* MgO (magnesium oxide) (Fm$\bar{3}$m, #225), substitutional silver on the magnesium site (Ag$_\text{Mg}$), charge 0, spin 1/2, about D4h symmetry, nucleus: Mg with 6 O at 2.08 to 2.10 Å, 4.22 Å from the atom with the most spin, mean of 2 alike: HSE06 hybrid DFT (remark: the isotropic part lacks core polarization) ²⁵Mg isotropic hyperfine coupling constant -2.44 MHz, anisotropic ²⁵Mg hyperfine coupling constant b (A∥ = a + 2b) -0.48 MHz